First-principles data

| crystal | symmetry | case | method | result | measured |
|---|---|---|---|---|---|
| Ta₃Te₂ | No. 139 | - | r²SCAN+rVV10 | V/N 22.4 A^3/atom | - |
| Cd₃Hg₅ | No. 12 | - | r²SCAN+rVV10 | magnetic moment 0.00 μ_B/atom | - |
| double perovskite Ba₂GdO₆Ta(001) surface | No. 87 | - | DFT-r2SCAN | specific surface energy 1.09 J/m^2 | - |
| Cu₂MgSnTe₄ | No. 121 | - | the study of doping limits (r²SCAN, against HSE06's band edges) | n-type dopability limit below the conduction-band minimum (CBM) 0.40 eV; EF − EV at the p-type doping limit 0.05 eV | - |
| Hf₂N₄Th | No. 63 | - | r²SCANh | calculated energy band gap 0.51 eV | - |
| AlB2-type ScB2 | P6/mmm | no spin | DFT-r2SCAN | crystal density 3.67 g cm⁻³; cohesive energy of the solid 6.36 eV atom⁻¹; DOS at the Fermi level 0.283 per eV per atom | ScB2 (hexagonal, P6/mmm): density = 3.67 g/cm³ |
| S₃Sc₄Se | No. 65 | H interstitial defect | DFT-r2SCAN | binding energy Eb of one inserted H atom -0.59 eV; volume occupied by a single inserted H atom 4.8 Å^3; Δμ_tot of the cell upon incorporation of a single H atom 0.00 μ_B | - |
| C₄HfSc₅(401) surface | No. 12 | - | r²SCAN+rVV10 | specific surface energy 1.71 J/m^2 | - |
| Ca₂HgS₄Zn | No. 121 | - | DD-r²SCANH with spin-orbit coupling | calculated energy band gap 3.08 eV | - |
| CdIn₂Sb₄Si | No. 121 | - | HSE06+D3 | magnetic moment 0.00 μ_B/atom | - |
| FePd₂ | No. 139 | - | DFT-r2SCAN | crystal density 10.50 g cm⁻³; energy relative to competing phases -8 meV atom⁻¹; cohesive energy of the solid 4.44 eV atom⁻¹; DOS at the Fermi level 0.58 per eV per atom | - |
| monoclinic O₃RbTa | - | - | DD-r²SCANH with spin-orbit coupling | calculated energy band gap 6.57 eV | - |